Calculated properties

the reaction Al(acac)(CH3)* → Al(acac)* + CH3* on Al-terminated RuAl(100) (acac: acetylacetonate) was studied in optB88-vdW//rev-vdW-DF2 (remark: this method puts whole depositions too far uphill), where its ΔE of reaction with adsorbates at infinite separation equals 0.73 eV.

Within PBE0-D3(BJ) on r2SCAN+rVV10 geometries, the reaction Ta-O + H2O → Ta-OH + H-O of one molecule with one Ta-O bond in Ta2O5 in the amorphous state (average of 3 typical bonds) (remark: barely checked against measurements; a learned potential made the glass; probably about 0.2 eV too low, to judge by coupled cluster on molecules; the search is unsure in glasses with a metal; at some sites the attacked bond doesn't fully break; at some sites a higher saddle may lie on the way) is found to have a TS energy (relative to the isolated molecule and bare glass) of 1.16 eV.

F–Si bond cleavage in adsorbed SiF on Ru(0001), leaving F* and Si* was studied in harmonic transition-state theory on optB88-vdW//rev-vdW-DF2 (remark: the same calculation in rev-vdW-DF2 missed its lab check on barriers), where its log₁₀ of the forward rate constant kf (s⁻¹) at 200 °C equals -4.7, its log₁₀ of the forward rate constant kf (s⁻¹) at 300 °C equals -1.6, its log₁₀ of the forward rate constant kf (s⁻¹) at 400 °C equals 0.6 and its base-10 logarithm of the per-site reverse rate constant in s⁻¹ at 300 °C and unit coverages equals 9.1.

the gas-phase dissociative electron attachment e⁻ + i-C4H10 → tBu + H⁻ (parent molecule: isobutane) was studied in PBE0-D3(BJ)//ωB97X-D3(BJ) (remark: not checked against measurements), where its minimum energy thermochemically required for the reaction at 0 K equals 3.27 eV.